First-principles data

- Mg₆GaSb [P6̄m2]: PET-OMAD-S (machine-learned potential) elastic constant C44 10.07 GPa
- fcc elemental silver: DFT-PBEsol elastic constant C44 53.57 GPa [lab value: C44 46.1 GPa (fcc, 298 K)]
- In₄ScAlN₆ [P3m1]: PET-MAD-S 1.6 (machine-learned potential) elastic constant C44 50.20 GPa
- ordered Fe₃Sn₀.₅Si₁.₅Pb [P3m1]: PET-OMat-S (machine-learned potential) elastic constant C44 49.57 GPa
- MnPt₂Ni₉ [P4/mmm]: PET-OMat-S (machine-learned potential) elastic constant C44 117.5 GPa
- Ba2ZrNbO6 [P4/mmm]: MACE-MPA-0 (machine-learned potential) elastic constant C44 64.58 GPa, polycrystalline Poisson's ratio ν (Hill average) 0.284, polycrystalline P-wave velocity 6.346 km/s, transverse sound velocity vt of the polycrystalline aggregate 3.486 km/s, elastic-constant Debye temperature TD 470.4 K
- Ge₁₁Sn [P3m1]: GFN1-xTB (tight binding) elastic constant C44 27.51 GPa, polycrystalline Poisson's ratio ν (Hill average) 0.317, empirical-model Hv 4.261 GPa, polycrystalline P-wave velocity 4.546 km/s, transverse sound velocity vt of the polycrystalline aggregate 2.355 km/s, elastic-constant Debye temperature TD 268.6 K
- SnSi₅ [P31m]: GFN1-xTB (tight binding) elastic constant C44 29.00 GPa
- GaFe3O6 [R3]: PET-OMat-S (machine-learned potential) elastic constant C44 78.78 GPa, polycrystalline Poisson's ratio ν (Hill average) 0.305, polycrystalline P-wave velocity 7.508 km/s, transverse sound velocity vt of the polycrystalline aggregate 3.974 km/s, elastic-constant Debye temperature TD 604.4 K
- RbLi2Sb [Fm-3m]: DFT-PBEsol elastic constant C44 7.85 GPa, polycrystalline Poisson's ratio ν (Hill average) 0.288
- W₈CoNiSi₂ [P422]: MACE-MPA-0 (machine-learned potential) elastic constant C44 136.7 GPa
- Sn2P [I41/amd]: MACE-MPA-0 (machine-learned potential) elastic constant C44 12.51 GPa
- Ga₂AlN₃ [P3m1]: MACE-MPA-0+D3(BJ) (machine-learned potential) elastic constant C44 88.72 GPa
- Lu₂NiSi₃ [P6̄m2]: PET-OMat-S (machine-learned potential) elastic constant C44 64.12 GPa, polycrystalline Poisson's ratio ν (Hill average) 0.302, polycrystalline P-wave velocity 4.506 km/s, transverse sound velocity vt of the polycrystalline aggregate 2.399 km/s, elastic-constant Debye temperature TD 307.5 K
- PbGe₁₁ [P3m1]: PET-OMAD-S (machine-learned potential) elastic constant C44 26.80 GPa
- ordered Cd₀.₂Zn₀.₈S [R3m]: PET-MAD-S 1.6 (machine-learned potential) elastic constant C44 22.76 GPa